First-principles data

Calculations on a (010) slab of intermetallic AgSn₅ (space group Cmmm) (22.0-Å-thick slab) with r2SCAN yield a surface energy of 0.27 J/m2.